r²SCAN predicts that Pb7SSe3Te3 (Cm, #8) (+4.5% shear strain between [100] and [010]) (remark: doubtful: the cells may differ in a second way, such as a distortion that only some of them made, so their differences needn't come from the stated change) has a strain energy of -0.299 meV/atom and a τ_shear of 0.487 GPa.

PBE predicts that AsTe (Fm-3m, #225) (+0.5% biaxial strain in the (111) plane) has a strain energy of 0.109 meV/atom and a mean in-plane normal stress in the tension-positive convention of 0.220 GPa.

PET-OMat-S (machine-learned potential) gives NbO5Ta (C2/m, #12) (+1% uniaxial strain along [010]) a strain energy of 2.752 meV/atom and a σ (uniaxial, tension positive) of 6.147 GPa.

rev-vdW-DF2 gives F2OSn2 (C2/m, #12) (+1.6% biaxial strain in the (100) plane) a strain energy of 0.675 meV/atom and a mean in-plane normal stress in the tension-positive convention of 0.633 GPa.

PET-OMat-S (machine-learned potential) gives ordered W0.75Mo0.25O3 (I4mm, #107) (+0.8% uniaxial strain along [001]) a strain energy of 0.504 meV/atom and a σ (uniaxial, tension positive) of 1.333 GPa.

PET-OMat-S (machine-learned potential) gives F3Fe2O (Cmcm, #63) (+0.5% biaxial strain in the (001) plane) (remark: not the ground state) a strain energy of 0.289 meV/atom and a mean in-plane normal stress in the tension-positive convention of 0.752 GPa.

MACE-MPA-0+D3(BJ) (machine-learned potential) gives perovskite GdO3Sc (+3% biaxial strain in the (001) plane) a strain energy of 19.03 meV/atom and a mean in-plane normal stress in the tension-positive convention of 7.835 GPa.

PBE+D2 gives wurtzite GaP (P63mc) (+2% biaxial strain in the (0001) plane) a strain energy of 9.808 meV/atom and a mean in-plane normal stress in the tension-positive convention of 3.798 GPa.